First-principles data

At the HISS level, N on O's site next to a vacancy of Ga in β-Ga2O3 (C2/m) (on the Ga site with 4 O neighbours at a mean 1.84 Å and the O site with 3 Ga neighbours at a mean 1.87 Å, net spin 1 μB at charge -1 and 0 μB at charge -2, in a metastable form at charge -2) (remark: one charge is never the lowest (negative U); the host also self-traps holes; such values missed their lab check) shows an Eem for hole capture at q = -2 (vertical, if radiative) of 2.64 eV.

At the r²SCAN level, a W(In)-V(Ga) pair in InGaZnO4 (#10) (with an ordered cation distribution, In sublattice site surrounded by 6 O at 2.19 Å on average, net spin moment 1 μB when the charge is +1 and 0 μB when it is 0, in a metastable geometry when it is +1) (remark: the same atoms are lower as another defect; such energies were too low in their lab check) shows a vertical emission energy for radiative electron capture at charge state +1 of 1.02 eV and a vertical valence-band-to-defect transition energy, initial charge +1 of 0.77 eV.

At the HSE level, interstitial O next to interstitial O in beta-Si3N4 (P63/m) (net spin 1 μB at charge -1 and 0 μB at charge -2) (remark: such energies were too low in their lab check) shows a vertical emission energy for radiative electron capture at charge state -1 of 1.79 eV, a vertical absorption energy for exciting an electron from the defect at charge -2 to the conduction band of 4.83 eV, an Eem for hole capture at q = -2 (vertical, if radiative) of 0.94 eV and a vertical valence-band-to-defect transition energy, initial charge -1 of 3.97 eV.

At the HISS level, the Ag(Al) defect in AlN (μ_tot(q = 0) = 2 μB, μ_tot(q = -1) = 1 μB) (remark: such values missed their lab check) shows a vertical emission energy for radiative electron capture at charge state 0 of 3.98 eV, a vertical absorption energy for exciting an electron from the defect at charge -1 to the conduction band of 5.11 eV, an Eem for hole capture at q = -1 (vertical, if radiative) of 1.51 eV and a vertical valence-band-to-defect transition energy, initial charge 0 of 2.64 eV.

According to HISS, the Zr(C) defect in cubic diamond (C) (μ_tot(q = +1) = 1 μB, μ_tot(q = 0) = 0 μB) (remark: such values missed their lab check) has a vertical emission energy for radiative electron capture at charge state +1 of 4.96 eV, a vertical absorption energy for exciting an electron from the defect at charge 0 to the conduction band of 5.56 eV, an Eem for hole capture at q = 0 (vertical, if radiative) of 0.46 eV and a vertical valence-band-to-defect transition energy, initial charge +1 of 1.05 eV.

At the r²SCAN level, an Au(Si)-O(i) pair in Si (μ_tot(q = 0) = 1 μB, μ_tot(q = -1) = 0 μB) (remark: such energies were too low in their lab check) shows a vertical emission energy for radiative electron capture at charge state 0 of 0.13 eV, a vertical absorption energy for exciting an electron from the defect at charge -1 to the conduction band of 0.34 eV, an Eem for hole capture at q = -1 (vertical, if radiative) of 0.43 eV and a vertical valence-band-to-defect transition energy, initial charge 0 of 0.64 eV.

According to HISS, the Os(Zn) defect in ZnO (μ_tot(q = +3) = 1 μB, μ_tot(q = +2) = 0 μB) (remark: such values missed their lab check) has a vertical emission energy for radiative electron capture at charge state +3 of 1.18 eV, a vertical absorption energy for exciting an electron from the defect at charge +2 to the conduction band of 3.08 eV, an Eem for hole capture at q = +2 (vertical, if radiative) of 0.38 eV and a vertical valence-band-to-defect transition energy, initial charge +3 of 2.28 eV.

At the HISS level, a Sn(Hf)-Li(i) pair in monoclinic HfO2 (μ_tot(q = +1) = 0 μB, μ_tot(q = 0) = 1 μB) (remark: one charge is never the lowest (negative U); the host also self-traps holes; such values missed their lab check) shows an Eem for hole capture at q = 0 (vertical, if radiative) of 3.75 eV.

At the HISS level, an As(Si)-Cl(C) pair in 4H-SiC (#186) (hh configuration (C at an h site, Si at an h site), magnetic moment 1 μB in charge state +1 and 0 μB in charge state 0) (remark: depends on the cell's size; such values missed their lab check) shows a vertical emission energy for radiative electron capture at charge state +1 of 0.31 eV, a vertical absorption energy for exciting an electron from the defect at charge 0 to the conduction band of 1.32 eV, an Eem for hole capture at q = 0 (vertical, if radiative) of 2.36 eV and a vertical valence-band-to-defect transition energy, initial charge +1 of 3.38 eV.

According to HISS, the N(i) defect in m-ZrO2 (μ_tot(q = +3) = 0 μB, μ_tot(q = +2) = 1 μB) (remark: the host also self-traps holes; such values missed their lab check) has an Eem for hole capture at q = +2 (vertical, if radiative) of 0.10 eV and a vertical valence-band-to-defect transition energy, initial charge +3 of 3.04 eV.

According to r²SCAN, a Hf(Al)-H(i) pair in alpha-Al2O3 (total spin moment of 0 μB in the +2 charge state and 1 μB in the +1 charge state, with a metastable structure in the +2 charge state) (remark: one charge is never the lowest (negative U); the pair isn't bound at some charges; such energies were too low in their lab check) has a vertical emission energy for radiative electron capture at charge state +2 of 0.76 eV and a vertical valence-band-to-defect transition energy, initial charge +2 of 6.39 eV.

According to HISS, N on O's site next to interstitial H in bixbyite In2O3 (Ia-3) (net spin 1 μB at charge +3 and 0 μB at charge +2, in a metastable form at charge +2) (remark: it has rearranged away from the named sites; one charge is never the lowest (negative U); the pair isn't bound at some charges; the host also self-traps holes; such values missed their lab check) has an Eem for hole capture at q = +2 (vertical, if radiative) of 0.45 eV and a vertical valence-band-to-defect transition energy, initial charge +3 of 3.54 eV.